Compound  Theory  r(Co-Br), leaving ligand, reactant geometry [Å]  Total Wiberg-Mayer bond index to the leaving ligand  Relaxed bond force constant k_relaxed for the bond that dissociates [N/m]  net charge on the dissociating ligand in the undissociated reactant from Bader analysis [e]  Electronic dissociation energy with fragments kept at their geometries in the reactant [kJ/mol]
gas-phase reaction CoBr3 → CoBr2 + Br  PBE0-D3(BJ)  2.223  0.83  213  -0.39  202